DFT results

At the PBEsol on HSE06 geometries level, Sn on Ga's site next to interstitial F in wurtzite GaN (P63mc) (charge +1, spin 1/2, about C1 symmetry, nucleus: F with 1 Ga at 1.90 Å, 1 N at 2.16 Å and 1 Sn at 2.23 Å, part of the defect, 2.16 Å from the atom with the most spin) (remark: in a test radical the isotropic part was over 25% off the all-electron value) shows a ¹⁹F isotropic hfc constant of 266 MHz and an axial component b of the fluorine-19 hyperfine interaction (A∥ = a_iso + 2b) of 130 MHz.